Computed values

Compound & Symmetry & Case & Functional & Surface energy σ [J/m²] \\
\hline
TaNb₂Mn₃(1 1 0) slab & P4/mmm & 8.6 Å thick film & r2SCAN & 2.53 \\